DFT results

Li₃YAs₂ (No. 12), antimony atom occupying an arsenic lattice site (Sb_As), 1 out of 8 by r2SCAN+D3(BJ) -> calculated largest gap near E_F 0.334 eV, calculated E_LUMO − E_HOMO 0.334 eV